Ag diffusion in bulk Cu by rev-vdW-DF2 (remark: the same calculation in r2SCAN missed its lab check) -> energy penalty for substitutional occupancy by Ag relative to its most stable state there 0.00 eV, energy of the Ag–vacancy complex on Cu sites above the most stable Ag configuration there 0.99 eV
hafnon (hafnium silicate), Ni substitutional on Hf, spin state with total moment 3 μB for defect charge -1 and 2 μB for defect charge -2 by HSE06 -> (−1/−2) level relative to the valence band maximum 1.65 eV, (−1/−2) level's depth below the conduction band minimum 5.60 eV
gaseous PdCp2⁺, cation of: bis(cyclopentadienyl)palladium by ωB97M-V//ωB97X-D3(BJ) (remark: a structure keeps a stray imaginary mode) -> ground state multiplicity M 2
CH3NH2* → CH3NH* + H* on η2-CuAl(001) (Al/Cu-terminated, axis convention b < c < a) by harmonic transition-state theory on RPBE//rev-vdW-DF2 -> log10 of the rate constant of the forward reaction in s⁻¹ at 200 °C 3.4, log10 of the rate constant of the forward reaction in s⁻¹ at 300 °C 5.1, log10 of the rate constant of the forward reaction in s⁻¹ at 400 °C 6.3, log10(k_rev/s⁻¹) at 300 °C, per site at unit coverages 3.2, log10 γ at 300 °C, γ = reaction probability per gas-surface collision -5.2
N-doped amorphous In-Ga-O (one N_O, In:Ga = 1:5), 6 sites averaged, 3 Ga about the substituted O by HSE06 (remark: a learned potential made the glass; not checked against measurements, and a related check on crystals missed; the sites that gave a value needn't be typical) -> reaction energy for filling the oxygen vacancy with ½N2 (charge state +2 → -1, Fermi level at the CBM, negative if favorable) -1.15 eV
TaN (tantalum nitride) (space group P-62m), Br interstitial migration, resting state: Br_N + kicked-out N by RPBE on rescaled r2SCAN geometries (remark: not checked against measurements; the small cell strains the interstitial, raising its energy; the small cell strains the saddle, raising its energy; a lower path may have been missed) -> activation energy for migration along [001] neglecting zero-point energy 3.33 eV, migration energy Em along [001] including r2SCAN ZPE 3.32 eV
4H-silicon carbide (space group P63mc), defect pair of a Sc substitutional on Si and a vacancy on the C sublattice, 4H polytype, charge +1, on the C site with 4 Si at 1.88 to 1.90 Å and the Si site with 4 C at 1.88 to 1.89 Å, atom: C with 3 Si at 1.84 to 1.85 Å and 1 Sc at 2.17 Å, 2.2 Å from the defect by r2SCAN ΔSCF (remark: such values missed their lab check) -> C 1s BE shift referenced to the same crystallographic site in the pristine host -0.57 eV, C 1s core-level binding energy shift relative to the average over C sites in the perfect crystal -0.55 eV, initial-state term of ΔEB(C 1s) (defective minus perfect crystal, same site) -0.48 eV, core-hole screening component of the carbon 1s XPS chemical shift vs. the same crystallographic site in the defect-free crystal -0.09 eV
the reaction Co(CO)3* → Co(CO)2* + CO* on Si-terminated CoSi2(111) precovered with 2.7 Co per nm², 1.12 nm² cell by RPBE//rev-vdW-DF2 (remark: this method puts whole depositions too far uphill; the program warned about an electronic state) -> ΔrE for separately adsorbed species -0.29 eV
amorphous indium zinc oxide with an atomic In:Zn ratio of 5:1, O atom (bonded to 3 In and 1 Zn; 2.91 Å from the defect) at interstitial H (charge -1; as H on metal; nearest metals In at 1.8 Å, In at 2.1 Å, In at 2.8 Å, In at 3.1 Å and In at 3.2 Å) by r²SCAN (remark: such values missed their lab check; a learned potential made the glass; usually not the lowest form at this charge) -> ¹⁷O quadrupole coupling C_Q (eQV_zz/h) 2.89 MHz, quadrupolar asymmetry 0.85
H2 adsorbed on Rh(211) with an H precoverage of 15.0 nm⁻², cell cross-section 1.07 nm^2 by rev-vdW-DF2 (remark: a rough estimate, and no saddle) -> energy barrier for the molecule to penetrate the adlayer, relative to the gas phase 0.12 eV
In-Ga-Zn oxide (amorphous, 5:1:3 metal atomic ratio), Zn atom (bonded to 4 O; to 5 O without the defect; 2.23 Å from the defect) at an O vacancy holding two H (charge +2; as one H on metal and a hydroxyl; the missing O was bonded to 2 In, 1 Ga and 1 Zn; nearest metals In at 2.2 Å, Zn at 2.2 Å, In at 2.3 Å, Ga at 2.3 Å and In at 3.4 Å) by r²SCAN (remark: not checked against measurements; a learned potential made the glass; without the cell's charged background, about 0.2 eV higher per unit of positive charge; with the core hole its sign may differ) -> Zn 1s binding energy shift in the initial-state approximation, relative to the Zn mean in the pristine film 0.67 eV, initial-state Zn 1s core-level shift (CLS) from the same atom's binding energy in the pristine structure 0.66 eV
clean amorphous InGaZnO4 after replacing O with 2 F at 3.4 nm⁻², recoil ejection of ZnF from the surface, kick along the outward normal to the group ZnF as a whole with ligands that it shared with its neighbours, which has 2 Zn-O, 2 Zn-F and 1 F-Ga bonds to the surface and whose Zn lies 1.20 Å below the highest atom, 1.16 nm² cell at 0 K, one trajectory after a recoil of 7.585 eV, the departing fragment being the kicked atoms with any ligands that hung on them, less any that have broken away by r2SCAN molecular dynamics (remark: may be off, as the trajectory didn't conserve energy well; a learned potential made the glass) -> magnetization inside the outgoing fragment's atomic spheres at 14.04 fs 0.00 μB, magnetization inside the outgoing fragment's atomic spheres at 28.33 fs 0.00 μB, magnetization inside the outgoing fragment's atomic spheres at 44.14 fs 0.00 μB, magnetization inside the outgoing fragment's atomic spheres at 64.76 fs 0.00 μB, magnetization inside the outgoing fragment's atomic spheres at 88.76 fs 0.00 μB, magnetization inside the outgoing fragment's atomic spheres at 115.76 fs 0.00 μB